DFT results

orthorhombic antimony triselenide by LDA → calculated bandgap energy 0.7 eV [observed: band gap = 1.2 eV (orthorhombic)]